{"compound": "Zn2P2O7", "space_group": "P21/c", "method": "r2SCAN", "EST (hole) [eV]": 0.74, "self-trapped hole level depth [eV]": 2.27}
{"compound": "ZrK2Br2Cl4", "space_group": "P4/mnc, tetragonal", "method": "r2SCAN+rVV10", "EST (hole) [eV]": 0.81, "self-trapped hole level depth [eV]": 2.47, "activation energy for hole hopping [eV]": 0.35}
{"compound": "Sc2Cs3I2Cl7", "space_group": "C2/c, monoclinic", "method": "r2SCAN+rVV10", "EST (hole) [eV]": 0.79, "self-trapped hole level depth [eV]": 1.92}
{"compound": "Sc2LiNa3O4F2", "space_group": "P3m1, trigonal", "method": "r2SCAN", "EST (hole) [eV]": 0.65, "self-trapped hole level depth [eV]": 1.87}
{"compound": "LaYAl2O6", "space_group": "P21/m", "method": "r2SCAN", "EST (hole) [eV]": 0.39, "self-trapped hole level depth [eV]": 1.33}
{"compound": "CaOHI", "space_group": "Pnma, orthorhombic", "method": "r2SCAN+rVV10", "EST (hole) [eV]": 0.32, "self-trapped hole level depth [eV]": 1.32}
{"compound": "monoclinic ScOF", "space_group": "P21/c", "method": "r2SCAN+rVV10", "EST (hole) [eV]": 0.72, "self-trapped hole level depth [eV]": 2.19}
{"compound": "antiferrodistortive TiSrO3", "method": "r2SCAN+rVV10", "EST (hole) [eV]": 0.17, "self-trapped hole level depth [eV]": 0.93}